Computed values

| Formula | Space group | Functional | Result | expt. |
|---|---|---|---|---|
| CdBrF | No. 62 | DFT (r2SCAN) | theoretical density 5.23 g/cm³; formation energy with respect to competing phases 46 meV per atom; crystal binding energy relative to isolated atoms 2.83 eV/atom | - |
| Ca3Rh2Ge3 | No. 63 | DFT (r2SCAN) | theoretical density 5.44 g/cm³; formation energy with respect to competing phases 31 meV per atom; crystal binding energy relative to isolated atoms 4.38 eV/atom; total density of states (TDOS) at EF 0.42 per eV per atom | - |
| LiScHf2N4 | No. 119 | DFT-PBEsol | theoretical density 8.78 g/cm³; total density of states (TDOS) at EF 0.10 per eV per atom | - |
| Hf2Mo3Zn | P4/mmm | DFT (r2SCAN) | theoretical density 11.42 g/cm³; crystal binding energy relative to isolated atoms 5.29 eV/atom; total density of states (TDOS) at EF 0.841 per eV per atom | - |
| CsLiWO4 | No. 173 | DFT (r2SCAN) | theoretical density 4.55 g/cm³; formation energy with respect to competing phases -20 meV per atom; crystal binding energy relative to isolated atoms 5.50 eV/atom | - |
| CdTlAs | No. 129 | DFT-PBE | theoretical density 7.93 g/cm³; formation energy with respect to competing phases 12 meV per atom; crystal binding energy relative to isolated atoms 1.97 eV/atom; total density of states (TDOS) at EF 0.13 per eV per atom | - |
| YBiO2Br2 | P4mm | DFT (r2SCAN) | theoretical density 6.34 g/cm³; formation energy with respect to competing phases 5 meV per atom; crystal binding energy relative to isolated atoms 4.69 eV/atom | - |
| SrZn2Al2 | No. 139 | r2SCAN+rVV10 | theoretical density 4.49 g/cm³; formation energy with respect to competing phases -33 meV per atom; crystal binding energy relative to isolated atoms 2.89 eV/atom; total density of states (TDOS) at EF 0.34 per eV per atom | - |
| SnSbTe | P-3m1 | DFT (r2SCAN) | theoretical density 6.10 g/cm³; crystal binding energy relative to isolated atoms 2.85 eV/atom; total density of states (TDOS) at EF 0.105 per eV per atom | - |
| YSb2Te | Cmcm | DFT (r2SCAN) | theoretical density 6.36 g/cm³; formation energy with respect to competing phases 158 meV per atom; crystal binding energy relative to isolated atoms 3.68 eV/atom; total density of states (TDOS) at EF 0.35 per eV per atom | - |
| CsAgO | Cmcm | DFT-PBEsol | theoretical density 4.88 g/cm³ | CsAgO (KAgO type, I-4): density = 5.26 g/cm³ (X-ray density) |
| AgSbP2S6 | No. 4 | r2SCAN+rVV10 | theoretical density 3.66 g/cm³; formation energy with respect to competing phases 8 meV per atom; crystal binding energy relative to isolated atoms 3.44 eV/atom | - |
| ordered Cd0.2Zn0.8S | No. 156 | DFT (r2SCAN) | theoretical density 4.29 g/cm³; formation energy with respect to competing phases 23 meV per atom; crystal binding energy relative to isolated atoms 3.10 eV/atom | - |
| Ge2HBr·2H2O | Cm | r2SCAN+rVV10 | theoretical density 3.10 g/cm³; formation energy with respect to competing phases 67 meV per atom; crystal binding energy relative to isolated atoms 3.38 eV/atom | - |
| SrAu2 | Imma | DFT (r2SCAN) | theoretical density 10.78 g/cm³; formation energy with respect to competing phases -57 meV per atom; crystal binding energy relative to isolated atoms 3.67 eV/atom; total density of states (TDOS) at EF 0.28 per eV per atom | - |
| TlGeBrF2 | No. 11 | r2SCAN+rVV10 | theoretical density 5.60 g/cm³; formation energy with respect to competing phases 61 meV per atom; crystal binding energy relative to isolated atoms 3.62 eV/atom | - |
| NaBaLaCl6 | No. 143 | r2SCAN+rVV10 | theoretical density 3.68 g/cm³; formation energy with respect to competing phases -3 meV per atom; crystal binding energy relative to isolated atoms 4.48 eV/atom | - |
| BaPb2As2 | P-3m1 | r2SCAN+rVV10 | theoretical density 7.14 g/cm³; formation energy with respect to competing phases 21 meV per atom; crystal binding energy relative to isolated atoms 3.59 eV/atom | - |
| Ca2HgBiAs | Cmc21 | DFT (r2SCAN) | theoretical density 6.63 g/cm³; formation energy with respect to competing phases 8 meV per atom; crystal binding energy relative to isolated atoms 2.84 eV/atom; total density of states (TDOS) at EF 0.00 per eV per atom | - |
| Ca3B2C4N4 | C2/m | r2SCAN+rVV10 | theoretical density 2.19 g/cm³; formation energy with respect to competing phases 514 meV per atom; crystal binding energy relative to isolated atoms 5.78 eV/atom | - |
| Pb2OF2 | No. 15 | r2SCAN+rVV10 | theoretical density 8.65 g/cm³; crystal binding energy relative to isolated atoms 4.19 eV/atom | Pb2OF2 (phase not stated): density = 8.16 g/cm³ (tetragonal) |
| La2NiPt | No. 38 | DFT (r2SCAN) | theoretical density 9.13 g/cm³; formation energy with respect to competing phases 8 meV per atom; crystal binding energy relative to isolated atoms 5.31 eV/atom; total density of states (TDOS) at EF 0.76 per eV per atom | - |
| SrMn2P2 | P-3m1 | r2SCAN+rVV10 | theoretical density 4.13 g/cm³; crystal binding energy relative to isolated atoms 4.17 eV/atom | - |
| Li2SiF6 | No. 162 | DFT (r2SCAN) | theoretical density 3.20 g/cm³; formation energy with respect to competing phases 29 meV per atom; crystal binding energy relative to isolated atoms 4.81 eV/atom | Li2SiF6 (hexagonal, P321): density = 2.8 g/cm³ |
| Th2RuN3 | No. 71 | DFT (r2SCAN) | theoretical density 11.35 g/cm³; crystal binding energy relative to isolated atoms 6.86 eV/atom; total density of states (TDOS) at EF 0.256 per eV per atom | - |
| Ni2In3 | P-3m1 | DFT (r2SCAN) | theoretical density 8.72 g/cm³; formation energy with respect to competing phases -21 meV per atom; crystal binding energy relative to isolated atoms 3.52 eV/atom; total density of states (TDOS) at EF 0.31 per eV per atom | - |
| SrLaNb2O6 | No. 225 | DFT (r2SCAN) | theoretical density 6.37 g/cm³; formation energy with respect to competing phases 139 meV per atom; crystal binding energy relative to isolated atoms 6.60 eV/atom; total density of states (TDOS) at EF 0.26 per eV per atom | - |
| KCuH2 | No. 166 | r2SCAN+rVV10 | theoretical density 2.21 g/cm³; formation energy with respect to competing phases 192 meV per atom; crystal binding energy relative to isolated atoms 2.44 eV/atom | - |
| RbBiTeS | R3m | vdW-DF3-opt2 | theoretical density 5.72 g/cm³; formation energy with respect to competing phases 14 meV per atom | - |
| CaPtH6 | No. 216 | DFT (r2SCAN) | theoretical density 4.48 g/cm³; formation energy with respect to competing phases -30 meV per atom; crystal binding energy relative to isolated atoms 3.20 eV/atom | - |
| Cs2LiPS4 | No. 44 | DFT (r2SCAN) | theoretical density 2.92 g/cm³; formation energy with respect to competing phases 10 meV per atom; crystal binding energy relative to isolated atoms 3.47 eV/atom | - |
| Na2ZnSiO4 | No. 7 | DFT (r2SCAN) | theoretical density 3.39 g/cm³; formation energy with respect to competing phases -19 meV per atom; crystal binding energy relative to isolated atoms 4.80 eV/atom | density = 3.4 g/cm³ (single crystal) |